crystal & system & method & density of states within about 0.4 eV of the Fermi level [states/eV per atom] & energy relative to the unstrained cell [meV/atom] & mean in-plane stress, positive in tension [GPa] \\
\hline
orthorhombic dinickel silicide & under biaxial strain of -2.25% in the (100) plane, other dimensions fixed & r2SCAN & 0.363 & 19.23 & -13.82 \\